Relaxed structures from a DFT study of B on C's site next to S on C's site in C (Fd-3m)

They can include metastable forms, forms that only their symmetry keeps from distorting, and reference structures, such as a clean host or a free molecule. Many lattices were held, and may come from another functional. Learned potentials proposed many of the starting structures, and made any amorphous part.

A supercell with the defect (1 B, 214 C and 1 S atoms, net moment 1 μB), relaxed in HSE06:
216
Lattice="0 0 10.6793 0 -10.6793 0 10.6793 0 0" pbc="T T T"
C 0.441 -10.237 0.445
C 4.008 -10.231 0.445
C 7.567 -10.237 0.445
C 2.221 -8.464 0.447
C 5.801 -8.47 0.447
C 9.323 -8.476 0.445
C 0.381 -6.731 0.448
C 4.059 -6.729 0.418
C 7.561 -6.678 0.445
S 2.271 -4.941 0.367
C 5.794 -4.89 0.447
C 9.333 -4.898 0.445
C 0.415 -3.085 0.439
C 4.062 -3.051 0.447
C 7.568 -3.111 0.445
C 2.229 -1.323 0.444
C 5.806 -1.314 0.444
C 9.337 -1.327 0.444
C 6.682 -9.352 1.334
C 10.224 -9.356 1.337
C 3.115 -9.347 1.336
C 1.317 -7.592 1.345
C 4.922 -7.592 1.327
C 8.447 -7.571 1.336
C 6.677 -5.785 1.336
C 10.213 -5.795 1.334
C 4.922 -3.987 1.344
C 8.451 -4.004 1.336
C 3.125 -2.204 1.334
C 6.686 -2.215 1.337
C 10.217 -2.208 1.332
C 1.334 -0.441 1.336
C 4.902 -0.437 1.335
C 8.453 -0.443 1.335
B 3.227 -5.897 1.432
C 1.254 -3.924 1.373
C 2.225 -10.234 2.228
C 5.788 -10.233 2.227
C 9.341 -10.239 2.227
C 0.432 -8.471 2.228
C 4.008 -8.461 2.226
C 7.563 -8.458 2.227
C 5.791 -6.678 2.226
C 9.334 -6.68 2.23
C 0.426 -4.899 2.232
C 7.565 -4.894 2.228
C 2.23 -3.095 2.232
C 5.801 -3.102 2.227
C 9.34 -3.112 2.225
C 0.443 -1.33 2.225
C 4.011 -1.324 2.229
C 7.569 -1.331 2.226
C 2.194 -6.723 2.265
C 4.053 -4.864 2.265
C 1.332 -9.351 3.12
C 4.896 -9.345 3.117
C 8.453 -9.347 3.116
C 3.107 -7.586 3.132
C 6.675 -7.566 3.117
C 10.229 -7.569 3.117
C 1.328 -5.794 3.122
C 4.916 -5.777 3.132
C 8.45 -5.787 3.118
C 3.125 -3.998 3.122
C 6.681 -4.002 3.119
C 10.225 -4.005 3.12
C 1.336 -2.216 3.12
C 4.899 -2.219 3.117
C 8.455 -2.223 3.117
C 3.117 -0.441 3.118
C 6.677 -0.444 3.116
C 10.233 -0.446 3.117
C 0.443 -10.238 4.007
C 4.006 -10.233 4.008
C 7.565 -10.234 4.006
C 2.226 -8.467 4.017
C 5.784 -8.453 4.006
C 9.341 -8.457 4.006
C 0.436 -6.675 4.011
C 4.006 -6.675 4.008
C 7.563 -6.676 4.008
C 2.226 -4.896 4.003
C 5.797 -4.895 4.017
C 9.34 -4.896 4.009
C 0.446 -3.116 4.005
C 4.005 -3.106 4.011
C 7.568 -3.113 4.007
C 2.226 -1.331 4.009
C 5.788 -1.332 4.006
C 9.346 -1.336 4.006
C 3.113 -9.349 4.901
C 6.674 -9.344 4.894
C 10.233 -9.347 4.895
C 1.333 -7.567 4.897
C 4.894 -7.563 4.897
C 8.452 -7.566 4.895
C 3.115 -5.785 4.895
C 6.679 -5.783 4.901
C 10.23 -5.787 4.899
C 1.336 -4.006 4.895
C 4.897 -4.003 4.897
C 8.456 -4.005 4.896
C 3.117 -2.22 4.898
C 6.677 -2.223 4.894
C 10.236 -2.226 4.895
C 1.335 -0.446 4.896
C 4.897 -0.443 4.895
C 8.455 -0.446 4.894
C 2.225 -10.237 5.784
C 5.785 -10.232 5.784
C 9.344 -10.236 5.784
C 0.442 -8.457 5.783
C 4.004 -8.453 5.787
C 7.563 -8.455 5.784
C 2.224 -6.675 5.786
C 5.783 -6.674 5.787
C 9.34 -6.677 5.784
C 0.444 -4.896 5.786
C 4.005 -4.893 5.786
C 7.567 -4.895 5.784
C 2.226 -3.114 5.785
C 5.788 -3.112 5.783
C 9.347 -3.115 5.785
C 0.446 -1.337 5.785
C 4.007 -1.33 5.784
C 7.566 -1.334 5.784
C 1.333 -9.35 6.669
C 4.895 -9.342 6.673
C 8.453 -9.346 6.673
C 3.112 -7.563 6.676
C 6.672 -7.564 6.673
C 10.229 -7.569 6.671
C 1.333 -5.786 6.676
C 4.893 -5.782 6.676
C 8.45 -5.786 6.669
C 3.116 -4.002 6.676
C 6.68 -4.003 6.669
C 10.235 -4.007 6.675
C 1.337 -2.225 6.675
C 4.899 -2.22 6.67
C 8.457 -2.225 6.673
C 3.116 -0.44 6.669
C 6.676 -0.443 6.673
C 10.234 -0.448 6.673
C 0.443 -10.237 7.561
C 4.006 -10.232 7.559
C 7.564 -10.234 7.563
C 2.221 -8.464 7.556
C 5.783 -8.453 7.563
C 9.341 -8.458 7.562
C 0.437 -6.682 7.558
C 4.001 -6.671 7.571
C 7.563 -6.676 7.56
C 2.224 -4.893 7.567
C 5.795 -4.89 7.556
C 9.334 -4.898 7.555
C 0.447 -3.116 7.569
C 4.012 -3.107 7.557
C 7.567 -3.113 7.561
C 2.228 -1.324 7.555
C 5.789 -1.331 7.562
C 9.346 -1.336 7.563
C 3.115 -9.349 8.448
C 1.324 -7.589 8.439
C 8.446 -7.57 8.45
C 6.679 -5.785 8.448
C 10.208 -5.793 8.436
C 4.919 -3.993 8.438
C 3.123 -2.198 8.435
C 4.901 -0.436 8.449
C 10.229 -9.352 8.451
C 6.673 -9.343 8.452
C 4.893 -7.563 8.454
C 3.105 -5.775 8.466
C 1.34 -4.01 8.46
C 8.452 -4.005 8.45
C 6.683 -2.219 8.45
C 10.235 -2.226 8.455
C 1.335 -0.442 8.45
C 8.455 -0.446 8.452
C 2.225 -10.234 9.341
C 5.789 -10.231 9.342
C 9.341 -10.238 9.342
C 0.433 -8.471 9.342
C 4.002 -8.463 9.337
C 7.561 -8.458 9.342
C 2.203 -6.709 9.329
C 5.793 -6.671 9.337
C 9.327 -6.687 9.34
C 0.398 -4.912 9.323
C 4.039 -4.873 9.328
C 7.564 -4.895 9.341
C 2.242 -3.068 9.322
C 5.801 -3.103 9.341
C 9.339 -3.114 9.341
C 0.444 -1.329 9.341
C 4.017 -1.317 9.34
C 7.568 -1.331 9.342
C 1.331 -9.351 10.234
C 8.446 -9.354 10.234
C 4.898 -9.346 10.232
C 3.118 -7.583 10.231
C 6.677 -7.568 10.233
C 10.196 -7.603 10.234
C 1.178 -5.908 10.167
C 4.913 -5.788 10.23
C 8.446 -5.789 10.232
C 6.681 -4.001 10.234
C 10.216 -4.008 10.232
C 3.238 -3.848 10.166
C 1.338 -2.207 10.232
C 4.933 -2.186 10.233
C 8.454 -2.222 10.233
C 3.12 -0.437 10.232
C 6.684 -0.436 10.233
C 10.231 -0.444 10.233
